formula & system & method & remark & C_Q(¹⁷O) [MHz] \\
\hline
a-InGaZnO4 obtained at a quenching rate of 270 K ps⁻¹ & O atom (bonded to 2 In, 1 Ga and 1 Zn; 2.57 Å from the defect) at an O vacancy (charge +2; the missing O was bonded to 2 In and 1 Zn; nearest metals Zn at 2.0 Å, In at 2.0 Å, In at 2.6 Å, Ga at 3.1 Å and Ga at 3.2 Å) & HSE06 on r2SCAN geometries & such values missed their lab check; a learned potential made the glass & 3.64 \\